DFT results

## amorphous In0.6Nb0.4O1.9 deposited on 4H-SiC
dielectric-dependent PBE0 results
remark: a learned potential made the glass
calculated E_g of the dielectric: 4.328 eV

## amorphous In0.6Si0.4O1.46N0.16 deposited on 4H-SiC
dielectric-dependent PBE0 results
remark: a learned potential made the glass
calculated E_g of the dielectric: 3.804 eV

## amorphous Ti0.7Hf0.3O2 on 4H-SiC
dielectric-dependent PBE0 results
remark: a learned potential made the glass
calculated E_g of the dielectric: 4.916 eV

## amorphous Hf0.5La0.5O1.27N0.32 deposited on In2AsP
dielectric-dependent PBE0 results
remark: a learned potential made the glass; this method failed its lab check
calculated E_g of the dielectric: 4.425 eV

## amorphous TaYO4 deposited on WSe2 monolayer
dielectric-dependent PBE0 results
remark: a learned potential made the glass; this method failed its lab check
calculated E_g of the dielectric: 5.933 eV

## amorphous Mg0.8Al0.2O1.1 on 4H-SiC
dielectric-dependent PBE0 results
remark: a learned potential made the glass
calculated E_g of the dielectric: 6.066 eV

## amorphous Ge0.8Ga0.2O1.9 on GaN
dielectric-dependent PBE0 results
remark: a learned potential made the glass
calculated E_g of the dielectric: 6.478 eV

## amorphous Ta2O5 deposited on InGaAs2
dielectric-dependent PBE0 results
remark: a learned potential made the glass; this method failed its lab check
calculated E_g of the dielectric: 5.679 eV